| formula | space group | theory | remark | result |
|---|---|---|---|---|
| Bi$_{2}$HfMgNi$_{2}$ | I$\bar{4}$2d | r²SCAN | - | modulus of rigidity (Hill average) 57.24 GPa; VRH-averaged elastic modulus E 144.0 GPa; elastic stiffness c11 182.8 GPa; elastic stiffness c12 59.23 GPa; elastic stiffness c13 56.39 GPa |
| Pb$_{6}$SSe$_{5}$ | P$\bar{6}$2m | GGA-PBEsol | - | modulus of rigidity (Hill average) 23.68 GPa; VRH-averaged elastic modulus E 61.77 GPa; highest zone-center phonon frequency of the computed cell 167.0 1/cm; PbS–PbSe mixing energy (P63/mmc endmembers as reference) 2.795 meV/atom; polycrystalline Poisson's ratio ν (Hill average) 0.304; longitudinal acoustic velocity (polycrystalline average) 3.210 km s⁻¹ |
| Al$_{2}$CoCu | Cmme | MACE-MPA-0 (machine-learned potential) | - | modulus of rigidity (Hill average) 81.86 GPa; VRH-averaged elastic modulus E 208.4 GPa; polycrystalline Poisson's ratio ν (Hill average) 0.273; longitudinal acoustic velocity (polycrystalline average) 6.655 km s⁻¹; S-wave velocity of the polycrystalline material 3.718 km s⁻¹; Θ$_{D}$ (elastic) 532.9 K |
| Pt$_{3}$VZn$_{2}$ | P4/mmm | MACE-MPA-0 (machine-learned potential) | - | modulus of rigidity (Hill average) 76.47 GPa; VRH-averaged elastic modulus E 202.9 GPa; elastic stiffness c11 320.4 GPa; elastic stiffness c12 115.0 GPa; elastic stiffness c13 161.7 GPa; elastic stiffness c33 244.2 GPa |
| LiS$_{2}$Y | I4$_{1}$/amd | r²SCAN | - | modulus of rigidity (Hill average) 39.29 GPa; VRH-averaged elastic modulus E 96.09 GPa; elastic stiffness c11 158.3 GPa; elastic stiffness c12 34.41 GPa; elastic stiffness c13 26.61 GPa; elastic stiffness c33 69.57 GPa |
| CoGeMo | Pnma | SevenNet-l3i5 (machine-learned potential) | - | modulus of rigidity (Hill average) 55.23 GPa; VRH-averaged elastic modulus E 152.2 GPa; polycrystalline Poisson's ratio ν (Hill average) 0.378; longitudinal acoustic velocity (polycrystalline average) 5.498 km s⁻¹; S-wave velocity of the polycrystalline material 2.433 km s⁻¹; Θ$_{D}$ (elastic) 343.4 K |
| Ta5Ru7 | P-3m1 | PET-OMat-S (machine-learned potential) | - | modulus of rigidity (Hill average) 63.16 GPa; VRH-averaged elastic modulus E 174.6 GPa; elastic stiffness c11 362.8 GPa; elastic stiffness c12 188.8 GPa; elastic stiffness c13 188.9 GPa; elastic stiffness c33 357.9 GPa |
| Ag$_{2}$Au$_{3}$Zn$_{2}$ | C2/m | MACE-MPA-0 (machine-learned potential) | - | modulus of rigidity (Hill average) 19.73 GPa; VRH-averaged elastic modulus E 55.37 GPa; polycrystalline Poisson's ratio ν (Hill average) 0.403; longitudinal acoustic velocity (polycrystalline average) 3.057 km s⁻¹; S-wave velocity of the polycrystalline material 1.232 km s⁻¹; Θ$_{D}$ (elastic) 161.2 K |
| Au$_{3}$BiSn$_{3}$ | R$\bar{3}$ | SevenNet-l3i5 (machine-learned potential) | doubtful: it relaxed to a cell whose proportions differ from the given one's by over 8% | modulus of rigidity (Hill average) 5.79 GPa; VRH-averaged elastic modulus E 16.75 GPa; elastic stiffness c11 64.74 GPa; elastic stiffness c12 56.10 GPa; elastic stiffness c13 43.61 GPa; elastic stiffness c33 54.89 GPa |
| Au$_{2}$CuSn$_{3}$ | C2/m | PET-OMAD-S (machine-learned potential) | - | modulus of rigidity (Hill average) 26.33 GPa; VRH-averaged elastic modulus E 71.65 GPa; polycrystalline Poisson's ratio ν (Hill average) 0.360; longitudinal acoustic velocity (polycrystalline average) 3.360 km s⁻¹; S-wave velocity of the polycrystalline material 1.569 km s⁻¹; Θ$_{D}$ (elastic) 190.5 K |
| MnCoNi2 | P4/mmm | PET-OMat-S (machine-learned potential) | - | modulus of rigidity (Hill average) 83.66 GPa; VRH-averaged elastic modulus E 213.0 GPa; elastic stiffness c11 198.2 GPa; elastic stiffness c12 133.9 GPa; elastic stiffness c13 123.5 GPa; elastic stiffness c33 255.5 GPa |
| AsGa$_{2}$In$_{5}$Sb$_{6}$ | Cm | PET-OMat-S (machine-learned potential) | - | modulus of rigidity (Hill average) 21.12 GPa; VRH-averaged elastic modulus E 53.66 GPa; polycrystalline Poisson's ratio ν (Hill average) 0.270; Vickers hardness H$_{V}$ from an empirical formula 3.189 GPa |